Formula	Space group	System	Method	Remark	Result	experimental value
rhombohedral InGaAl2Sb4	R3m, no. 160	-	r2SCAN	-	formation energy -0.23 eV/atom	-
orthorhombic BaPbHf2O6	Pmm2, no. 25	shear strain of +6.75% between the [001] and [010] directions	r2SCAN	-	computed smallest direct gap 4.230 eV	-
orthorhombic MgScPt4Ga2	Amm2, no. 38	-	r2SCAN	-	volume 16.3 Å³/atom	-
orthorhombic SbB3N4	Amm2, no. 38	-	PET-OMat-S (machine-learned potential)	-	volume 13.4 Å³/atom	-
tetragonal MgAu5P	P4/mmm, no. 123	-	PBEsol+D3(BJ)	-	density of states within about 0.2 eV of the Fermi level 0.349 states/eV per atom	-
tetragonal Y3ZrRh4	P4/mmm, no. 123	biaxial ε∥ = +2%, (001) plane	MS-B86bl	-	computed band gap 0.00 eV	-
PbSnMgTe3	Imm2	+2% biaxial strain in the (100) plane	r2SCAN	-	energy relative to the unstrained cell 6.185 meV/atom; mean in-plane stress, positive in tension 1.541 GPa	-
trigonal Pd9AuSn2	P-3m1, no. 164	-	HSE06	-	density of states within about 0.4 eV of the Fermi level 0.326 states/eV per atom	-
Ba2Bi2O5	P21/c	at 3 GPa	r2SCANh	-	computed band gap 2.75 eV	-
CaTiCl6	R-3	-	PET-OMat-S (machine-learned potential)	-	bulk modulus 13 GPa	-
triclinic Ni6In2Sn4BiSb	P1, no. 1	-	r2SCAN	-	formation energy -0.14 eV/atom	-
hexagonal CoIr3Ge2	P-6m2, no. 187	-	PET-OMat-S (machine-learned potential)	-	lowest optical phonon at the zone centre (negative if imaginary) -63.07 cm⁻¹	-
triclinic C9H5N	P-1, no. 2	-	r2SCAN+D3(BJ)	doubtful	electron effective mass 2.09 m_e	-
V5Mo3	P4/mmm	-	r2SCAN	-	density of states within about 0.2 eV of the Fermi level 1.046 states/eV per atom	-
PbZn3Se3Te	Pmm2	-	HSE06	-	computed band gap 1.76 eV	-
K2O	R-3m	-	HSE06+D3(BJ)	-	computed smallest direct gap 2.979 eV	-
Zr3Ga3Al2	Pmmm	+1.5% biaxial strain in the (100) plane, other dimensions held	PBEsol	-	density of states within about 0.2 eV of the Fermi level 0.508 states/eV per atom; energy relative to the unstrained cell 5.807 meV/atom; mean in-plane stress, positive in tension 3.312 GPa	-
monoclinic In2GaSb3	C2/m, no. 12	chemically ordered, C2/m	HSE12s	-	density of states within about 0.4 eV of the Fermi level 0.510 states/eV per atom	-
BeAu2F4	I-42m	on the lattice of BeAg2F4	PBEsol	-	reflectance at 589 nm 12.96 %; refractive index at 589 nm 2.058; extinction coefficient at 589 nm 0.327; refractive index at 193 nm 1.699; extinction coefficient at 193 nm 0.635	-
monoclinic Ti2SiMoC4	C2/m, no. 12	-	PET-OMat-S (machine-learned potential)	-	bulk modulus 262 GPa	-
monoclinic C5H8F4N2O	C2/c, no. 15	biaxial ε∥ = +0.75%, (001) plane	rVV10	doubtful	electron effective mass 3.03 m_e	-
fluorite-type AuAl2	-	uniaxial [110] strain of +2%	HSE12	-	computed band gap 0.00 eV	unstrained AuAl2 (Fm-3m): band gap = 0 eV (a metal, no gap)
Pd9Ni2Te	P4/mmm	-	PBEsol	-	density of states within about 0.4 eV of the Fermi level 1.335 states/eV per atom; spin polarisation near the Fermi level -33.38 %; largest spin moment on one atom 0.790 μB	-
monoclinic Cu3Cd2AsO6	C2/m, no. 12	-	r2SCAN	-	computed smallest direct gap 0.575 eV	-
SrCa3Pt2Pd	R3m	R3m order with 25% unlike pairs	PET-OMat-S (machine-learned potential)	-	volume 25.6 Å³/atom	-
Rb2CdZnF6	Fm-3m	-	PBEsol	-	volume 15.3 Å³/atom	-
rhombohedral TcF6	R-3, no. 148	-	r2SCAN+D3(BJ)	doubtful	lattice constant a 4.911 Å; lattice constant c 13.52 Å	-
rhombohedral Be4CdSe2Te3	R3m, no. 160	-	PET-OMat-S (machine-learned potential)	-	lowest optical phonon at the zone centre (negative if imaginary) 35.22 cm⁻¹	-
LiScTaCoCu2Al3	Pm	-	r2SCAN	-	mean distance from the Ta site to its 11 nearest neighbours 2.823 Å	-
monoclinic RbAsH4	C2, no. 5	-	AFQMC	-	cohesive energy 2.167 eV/atom	-
triclinic Ba3SrAu2O	P1, no. 1	-	r2SCAN	-	density of states within about 0.4 eV of the Fermi level 0.688 states/eV per atom	-
Te2AsPCl2	Cm	-	PET-MAD-S 1.6+D3(BJ) (machine-learned potential)	-	volume 26.5 Å³/atom	-